Compound & Space group & Case & Theory & Remark & Result & experiment \\
\hline
monoclinic Ni₃K₂TeO₈ & P2₁/c & - & r2SCAN+U & the magnetic order is undecided & magnetic moment 0.3 μB/atom & - \\
orthorhombic ZnSiN2 & Pna21 & temperature: 300, grain: 20 & Boltzmann equation in r2SCAN & - & mean lattice thermal conductivity at 300 K by the Boltzmann equation in r2SCAN 55.46 W/(m K); lattice thermal conductivity in its worst direction at 300 K by the Boltzmann equation in r2SCAN 51.22 W/(m K); ratio of the best direction's lattice thermal conductivity to the worst's at 300 K by the Boltzmann equation in r2SCAN 1.17; mean width of the phonons, as a share of their frequency, at 300 K by the Boltzmann equation in r2SCAN 0.80 %; share of the lattice thermal conductivity that is tunnelling between modes at 300 K by the Boltzmann equation in r2SCAN 0.00 %; lattice thermal conductivity in r2SCAN at 300 K in grains of 20 nm 4.80 W/(m K) & - \\
orthorhombic ordered Ge₀.₇₅Si₀.₂₅O₂ & Cmmm & - & hybrid DFT (HSE06) & - & theoretical band gap 4.5 eV & - \\
monoclinic CdPd₆Rh₄Si₅(001) surface & Pm & - & DFT-PBEsol & - & surface energy 1.6 J/m2 & - \\
monoclinic V₃CrRbO₈ & Cm & temperature: 300 & hybrid DFT (HSE06) & - & share of the heat-carrying phonons' scattering that is by four-phonon collisions at 300 K by the Boltzmann equation in HSE06 10.2 %; free path beyond which half of the heat is carried at 300 K by the Boltzmann equation in HSE06 36.1 nm & - \\
AgGa2Si2As5 & P21 & - & DFT (r2SCAN) & - & lattice thermal conductivity along a at 300 K by the Boltzmann equation in r2SCAN 8.03 W/(m K); lattice thermal conductivity along b at 300 K by the Boltzmann equation in r2SCAN 9.80 W/(m K); lattice thermal conductivity along c at 300 K by the Boltzmann equation in r2SCAN 7.94 W/(m K); free path beyond which half of the heat is carried at 300 K by the Boltzmann equation in r2SCAN 351.6 nm; mean lattice thermal conductivity with one isotope of each element at 300 K by the Boltzmann equation in r2SCAN 8.64 W/(m K); share of the heat-carrying phonons' scattering that is by four-phonon collisions at 300 K by the Boltzmann equation in r2SCAN 9.9 % & - \\
rhombohedral ordered Sn₀.₂Ge₀.₈Se(101̄4) surface & R3m & - & r2SCAN+rVV10 & - & surface energy 0.4 J/m2 & - \\
monoclinic NbCsO₂F₂ & Pc & - & an optimally tuned hybrid (PBE-based, with a spin-orbit correction) & - & theoretical excess of the least direct gap over the band gap, by the optimally tuned hybrid 0.16 eV & - \\
monoclinic Tc₄MoSi₃ & C2/m & - & anisotropic Eliashberg theory in r2SCAN & - & superconducting temperature by anisotropic Eliashberg theory in r2SCAN, with any correction for spin-orbit coupling 13.8 K & - \\
trigonal Ta₆Al₂O₁₁ & P3̄m1 & - & DFT (r2SCAN) & - & formation energy -2.7 eV/atom & - \\
ScHfTi & P-6m2 & - & DFT (r2SCAN) & - & formation energy 0.1 eV/atom & - \\
marcasite FeS₂ & - & - & DFT (r2SCAN) & - & formation energy -0.5 eV/atom & formation enthalpy = -169.4 kJ/mol (marcasite, 298 K) \\